DFT results

SiO₂ (amorphous, densified), one Ne atom, at one cell's lowest site, centred 2.8 Å from the nearest atom of the undisturbed glass, closest contact Ne to O 2.83 Å | r2SCAN+rVV10 (remark: not checked against measurements; the glass is a bond-switching model) | incorporation energy relative to the isolated gas species (negative if bound): -0.14 eV | ZPE correction to E_sol: 0.01 eV
WSi₂ (I4/mmm), Mo replacing W, rich limits set by the pure elements or spontaneous vacancies, ignoring other compounds | RPBE on r2SCAN geometries (remark: not checked against measurements; may not be converged with the cell's size) | Mo impurity formation energy in the W-rich limit, referenced to bulk Mo: -0.48 eV | Mo impurity formation energy in the Si-rich limit, referenced to bulk Mo: -1.39 eV
CoSi₂ (Fm3̄m), interstitial Ni | optB86b-vdW on r2SCAN geometries (remark: not checked against measurements; it pushes an atom of Co off its site) | solution energy of Ni relative to bulk Ni: -0.68 eV
TiAlN₂ (I4₁/amd), interstitial Li, an ordered alloy | RPBE on r2SCAN geometries (remark: not checked against measurements) | solution energy of Li relative to bulk Li: 4.29 eV
Zr (P6₃/mmc), Ag on a lattice site | PBEsol on r2SCAN geometries (remark: not checked against measurements) | solution energy of Ag relative to bulk Ag: 0.06 eV
NiSi (Pnma), Mn replacing Si, rich limits set by the pure elements or spontaneous vacancies, ignoring other compounds | r²SCAN (remark: not checked against measurements) | Mn impurity formation energy in the Ni-rich limit, referenced to bulk Mn: -0.15 eV | Mn impurity formation energy in the Si-rich limit, referenced to bulk Mn: 0.80 eV
CuAl₂ (I4/mcm), interstitial P, most stable site, P taken from PH3 with release of H2 | PBEsol on rescaled r2SCAN geometries (remark: not checked against measurements) | E_sol (no ZPE): 1.00 eV | zero-point-corrected dissolution energy (zero-point term from r²SCAN): 0.83 eV
amorphous AlN, one Kr atom, at one cell's lowest site, centred 0.85 Å from the nearest atom of the undisturbed glass, closest contact Kr to Al 2.40 Å | PBE0-D3(BJ) on r2SCAN+rVV10 geometries (remark: not checked against measurements; a learned potential made the glass; bonds of the glass change) | incorporation energy relative to the isolated gas species (negative if bound): 3.81 eV
AuAl₂ (Fm3̄m), O bound to the Au vacancy, O next to 3 Al, including the vacancy's formation, O taken from O2 gas, removed Au referred to the pure element | r2SCAN+rVV10 on rescaled r2SCAN geometries (remark: not checked against measurements) | E_sol (no ZPE): -0.88 eV | zero-point-corrected dissolution energy (zero-point term from r²SCAN): -0.86 eV
Ti₂AlC (P6₃/mmc), O bound to the Ti vacancy, O next to 3 Ti, one Al atom moved from its own site to a site of Ti, including the vacancy's formation, O taken from H2O with release of H2, removed Ti referred to the pure element | RPBE on rescaled r2SCAN geometries (remark: not checked against measurements) | E_sol (no ZPE): 2.59 eV | zero-point-corrected dissolution energy (zero-point term from r²SCAN): 2.37 eV
Ni₂Si (Pnma), C bound to the Ni vacancy, the lowest of the inequivalent Ni sites, C next to 3 Ni and 3 Si, including the vacancy's formation, C taken from diamond, removed Ni referred to the pure element | RPBE on rescaled r2SCAN geometries (remark: not checked against measurements) | E_sol (no ZPE): 3.49 eV
amorphous SiO₂ with one OH group per six Si atoms (Si₃₆O₇₅H₆ model), one HF molecule, at one cell's lowest site, centred 2.06 Å from the nearest atom of the undisturbed glass, closest contact H to O 1.59 Å | PBE0-D3(BJ) on r2SCAN+rVV10 geometries (remark: not checked against measurements; the glass is a bond-switching model) | incorporation energy relative to the isolated gas species (negative if bound): -0.61 eV
TaN (P6̄m2), Ag replacing N, rich limits set by the pure elements or spontaneous vacancies, ignoring other compounds | RPBE on r2SCAN geometries (remark: not checked against measurements; may not be converged with the cell's size) | Ag impurity formation energy in the Ta-rich limit, referenced to bulk Ag: 9.67 eV | Ag impurity formation energy in the N-rich limit, referenced to bulk Ag: 11.56 eV
organosilicate glass (SiCOH) with one methyl group to three Si (modelled as Si30C10O55H30), one Ne atom, at one cell's lowest site, centred 2.84 Å from the nearest atom of the undisturbed glass, closest contact Ne to H 2.84 Å | r2SCAN+rVV10 (remark: not checked against measurements; the glass is a bond-switching model) | incorporation energy relative to the isolated gas species (negative if bound): -0.13 eV | ZPE correction to E_sol: 0.01 eV
RuTi (Pm3̄m), H bound to the Ti vacancy, H next to 2 Ru and 2 Ti, including the vacancy's formation, H taken from H2 gas, removed Ti referred to the pure element | PBEsol on rescaled r2SCAN geometries (remark: not checked against measurements; it has a very soft mode at the vacancy, so its vibrations are rough) | zero-point-corrected dissolution energy (zero-point term from r²SCAN): 3.11 eV
amorphous Si4O5N2, one NH3 molecule, at one cell's lowest site, centred 2.17 Å from the nearest atom of the undisturbed glass, closest contact N to Si 1.98 Å | PBE0-D3(BJ) on r2SCAN+rVV10 geometries (remark: not checked against measurements; a learned potential made the glass) | incorporation energy relative to the isolated gas species (negative if bound): -1.03 eV